Compound; Space group; Case; Method; Strain energy [meV atom⁻¹]; ⟨σ_∥⟩ (tension positive) [GPa]
Ni2HfTiO6; R3; -0.8% (0001) biaxial strain; PET-OMat-S (machine-learned potential); 1.672; -3.044